Computed values

We ran TASK on an interstitial O atom close to the interface between SiO2 and 4H-SiC(11-20) (host a-SiO2, depth from interface 1: 0.8 Å, bonded neighbors: 2 Si at q = 0, 2 Si at q = -2) (remark: one site in one model; a metastable level in HSE06; includes a wider rearrangement of the stack; its rebonding leaves an atom further out short of a bond; the defect moves or rebonds away from this site; not converged with the cell's size; its depth differs with its charge; the same calculation in HSE06 missed its lab check) and found that its thermodynamic transition level ε(-1/-2) relative to the 4H-SiC valence band maximum is 1.92 eV.